Crystal, Space group, Case, Method, Calculated E_g [eV]
orthorhombic tungsten titanium vanadium silicide (WTiV2Si4), #25, biaxially strained by -1.5% in the (100) plane, WC, 0.00
orthorhombic silver copper oxide (AgCuO), #67, -, r2SCAN, 0.48